r²SCAN run on Ti2GaAl4Ge [C2/m] finished: K_0 = 117 GPa
r²SCAN run on LaCo2Al9 [I41/amd] finished: K_0 = 109 GPa
r2SCAN+rVV10 run on ordered Hg0.3125Cd0.6875P2 [P1] finished: K_0 = 63 GPa
r²SCAN run on LaTaO4 [C2/c] finished: K_0 = 137 GPa